RPBE gives the (201) facet of tetragonal Ta<sub>2</sub>ReB<sub>2</sub> (P4/mbm) a RPBE adsorption energy of H of -0.86 eV. r²SCAN+rVV10 gives Y2CuS (Cmcm) a ρ<sub>calc</sub> of 5.32 g/cm3, an energy relative to the most stable decomposition products of -13 meV atom⁻¹, a cohesive energy per atom of 5.27 eV per atom and an electronic DOS g(E<sub>F</sub>) of 0.50 per eV per atom. r²SCAN+U (on a learned potential's structures, which DFT didn't relax again where its forces were small, with any size correction from that potential's own relaxations) gives LuMoO4 (C2/c) a lowest energy barrier for long-range migration of interstitial H of 0.404 eV. r²SCANh predicts that Cu16MgZn7Si8S32 (Cm) has a theoretical band-gap energy of 2.56 eV. DFT (r2SCAN) predicts that orthorhombic Ti<sub>3</sub>VC<sub>4</sub> (Cmmm) has a ρ<sub>calc</sub> of 5.14 g/cm3, an energy relative to the most stable decomposition products of 14 meV atom⁻¹, a cohesive energy per atom of 7.02 eV per atom and an electronic DOS g(E<sub>F</sub>) of 0.29 per eV per atom. DFT (r2SCAN) predicts that the (100) surface of Nb48Si15Sb (P1) has a surface energy per unit area of 2.40 J/m². DFT (r2SCAN) predicts that the (110) facet of orthorhombic La<sub>6</sub>MgCo<sub>2</sub> (Immm) (nonmagnetic calculation) has a vacuum work function of 2.98 eV. DFT (r2SCAN) gives the (10-10) facet of hexagonal MoNiP<sub>2</sub> (P6<sub>3</sub>/mmc) (nonmagnetic calculation) a surface energy per unit area of 1.80 J/m².